Calculated properties

3R-WSe2
functional: GFN1-xTB (tight binding)
remark: doubtful: it relaxed to a cell whose proportions differ from the given one's by over 8%
bulk modulus: 54 GPa
lab value: WSe2 (P63/mmc): bulk modulus = 72 GPa

BeHgS2 (space group Pmn2_1, no. 31)
functional: DFT-PBEsol
bulk modulus: 72 GPa

CoNi4Cu (space group P4/mmm, no. 123)
functional: SevenNet-l3i5 (machine-learned potential)
bulk modulus: 205 GPa

Hg2Zn3Se2S2Te (space group Pm, no. 6)
functional: PET-OMAD-S (machine-learned potential)
bulk modulus: 56 GPa